dried non-crystalline SiO<sub>2</sub> featuring exposed, strained Si sites and free OH groups at an areal density of 1.4 nm⁻², reaction [C6H5N]H* + MoCl5 → [C6H5N]MoCl4* + HCl at a full inhibitor layer of aniline (bound by aniline → C6H6N* + H*; 1.4 per nm²), cell footprint 1.45 nm², gas pressure set to 10 Pa
functional: transition-state theory on HSE06-D3(BJ)//r²SCAN+rVV10
remark: not checked against measurements; its electronic state is in doubt; one patch of a glass that a learned potential made; the slab has a lower form; with estimated vibrations
Arrhenius activation energy of the surface reaction starting from the adsorbed state at 400 °C: 1.76 eV
log10 k<sub>fwd</sub> (k<sub>fwd</sub> in s⁻¹, adsorbed reactant) at 400 °C: 0.5
log10 of the back-reaction rate constant in s⁻¹ at 400 °C: 3.1
log10 of the reactive uptake coefficient at 400 °C: -9.8

amorphous HfO<sub>2</sub> surface with an OH density of 6.7 nm⁻², reaction O-H* + HfCl4 → O-HfCl3* + HCl at a full inhibitor layer of ethanethiol (bound by EtSH + OH* → C2H5S* + H2O; 3.3 per nm²), cell footprint 1.19 nm², gas pressure set to 10 Pa
functional: transition-state theory on rev-vdW-DF2//r²SCAN+rVV10
remark: not checked against measurements; from a constrained structure, not a true saddle; one patch of a glass that a learned potential made; with estimated vibrations
Arrhenius activation energy of the surface reaction starting from the adsorbed state at 250 °C: 0.57 eV
log10 k<sub>fwd</sub> (k<sub>fwd</sub> in s⁻¹, adsorbed reactant) at 250 °C: 7.6
log10 of the reactive uptake coefficient at 250 °C: -0.2

amorphous Al2O3 with 7.2 OH per nm², reaction O-H* + Mo(NtBu)2(NMe2)2 → O-Mo(NtBu)2(NMe2)* + HNMe2 (Mo(NtBu)2(NMe2)2 = bis(tert-butylimido)bis(dimethylamido)molybdenum) at a full inhibitor layer of acetylacetone (enol) (bound by Hacac + OH* → C5H7O2* + H2O; 3.6 per nm²), less one molecule per cell,, 1.11 nm² cell, gas at 10 Pa
functional: transition-state theory on HSE06-D3(BJ)//r²SCAN+rVV10
remark: not checked against measurements; a lower path may exist; crowded by its periodic images; one patch of a glass that a learned potential made; the slab has a lower form; with estimated vibrations
Arrhenius activation energy of the surface reaction starting from the adsorbed state at 250 °C: 2.10 eV
log10 k<sub>fwd</sub> (k<sub>fwd</sub> in s⁻¹, adsorbed reactant) at 250 °C: -11.8

clean (0001) surface of ruthenium, reaction Ru(tmm)(CO)3 → C7H5O3Ru* + H* (by C-H scission; Ru(tmm)(CO)3 = tricarbonyl(trimethylenemethane)ruthenium) at a full inhibitor layer of thiophene (bound by thiophene → C4H4S*; 2.5 per nm²), less one molecule per cell,, cell footprint 1.57 nm², gas pressure set to 10 Pa
functional: transition-state theory on rev-vdW-DF2//r²SCAN+rVV10
remark: not checked against measurements; from a constrained structure, not a true saddle; the rate leaves out the wait in a deeper state, so may be far too fast; the top may be a constrained point on the way into the layer; with estimated vibrations
Arrhenius activation energy of the surface reaction starting from the adsorbed state at 250 °C: 0.30 eV
log10 k<sub>fwd</sub> (k<sub>fwd</sub> in s⁻¹, adsorbed reactant) at 250 °C: 10.0
log10 of the back-reaction rate constant in s⁻¹ at 250 °C: -1.6
log10 of the reactive uptake coefficient at 250 °C: -2.2

a-Si<sub>3</sub>N<sub>4</sub> with an areal density of 4.3 per nm² for NH<sub>2</sub> and 4.3 per nm² for NH, reaction BuCCH → C6H9* + H* (by C-H scission, opening one of the surface's Si-N bonds; BuCCH = 1-hexyne), cell footprint 1.16 nm², gas pressure set to 10 Pa
functional: transition-state theory on ωB97M-V//r²SCAN+rVV10
remark: r2SCAN+rVV10 missed its lab check on sticking probabilities; its edge-sharing tetrahedra may be unusually reactive; one patch of a glass that a learned potential made; the slab has a lower form
Arrhenius activation energy of the surface reaction starting from the adsorbed state at 250 °C: 1.64 eV
log10 k<sub>fwd</sub> (k<sub>fwd</sub> in s⁻¹, adsorbed reactant) at 250 °C: -3.7
log10 of the back-reaction rate constant in s⁻¹ at 250 °C: 0.4
log10 of the forward rate per site in s⁻¹ at 250 °C, ignoring the reverse reaction: -9.5

clean (110) surface of tungsten, reaction HfCl4 → HfCl4* (between the inhibitors) at a full inhibitor layer of butyl(dimethylamino)dimethylsilane (bound by SiMe2(nBu)(NMe2) → SiC8H20N* + ½ H2; 2.0 per nm²), less one molecule per cell,, cell footprint 1.48 nm², gas pressure set to 10 Pa
functional: transition-state theory on rev-vdW-DF2//r²SCAN+rVV10
remark: not checked against measurements; from a constrained structure, not a true saddle; the top may be a constrained point on the way into the layer; with estimated vibrations
Arrhenius activation energy of the surface reaction starting from the adsorbed state at 250 °C: 0.18 eV
log10 k<sub>fwd</sub> (k<sub>fwd</sub> in s⁻¹, adsorbed reactant) at 250 °C: 10.4
log10 of the back-reaction rate constant in s⁻¹ at 250 °C: -7.5
log10 of the reactive uptake coefficient at 250 °C: -2.3

clean (100)-oriented TiN surface, reaction SiMe2(tBu)(NMe2) → SiMe2(tBu)* + NMe2* (SiMe2(tBu)(NMe2) = (tert-butyl)(dimethylamino)dimethylsilane), cell footprint 1.16 nm², gas pressure set to 10 Pa
functional: transition-state theory on optB88-vdW//r²SCAN+rVV10
remark: r2SCAN+rVV10 missed its lab check on sticking probabilities
Arrhenius activation energy of the surface reaction starting from the adsorbed state at 250 °C: 1.54 eV
log10 k<sub>fwd</sub> (k<sub>fwd</sub> in s⁻¹, adsorbed reactant) at 250 °C: -1.9
log10 of the back-reaction rate constant in s⁻¹ at 250 °C: 1.8
log10 of the forward rate per site in s⁻¹ at 250 °C, ignoring the reverse reaction: -8.0

clean (111) surface of copper, reaction RuO4 → RuO3* + O* at a full inhibitor layer of CF3COOH (bound by CF3COOH → C2O2F3* + ½ H2; 6.1 per nm²), less one molecule per cell,, cell footprint 1.48 nm², gas pressure set to 10 Pa
functional: transition-state theory on rev-vdW-DF2//r²SCAN+rVV10
remark: not checked against measurements; its electronic state is in doubt; the inhibitors move aside, over an unknown barrier; with estimated vibrations
Arrhenius activation energy of the surface reaction starting from the adsorbed state at 250 °C: 1.02 eV
log10 k<sub>fwd</sub> (k<sub>fwd</sub> in s⁻¹, adsorbed reactant) at 250 °C: 3.3
log10 of the back-reaction rate constant in s⁻¹ at 250 °C: 9.0
log10 of the forward rate per site in s⁻¹ at 250 °C, ignoring the reverse reaction: 3.3